HfV3S3Se5 (space group P3m1, No. 156)
functional: DFT-LDA
net magnetic moment: 0.25 μB/atom

IrRuPt2O8 (space group Immm)
functional: LDA+SOC
net magnetic moment: 0.01 μB/atom

CrSe (space group P63/mmc, No. 194)
functional: AM05+SOC
remark: not the ground state
net magnetic moment: 1.66 μB/atom

Sc2CrS4 (space group C2/m)
functional: GGA-PBEsol
net magnetic moment: 0.39 μB/atom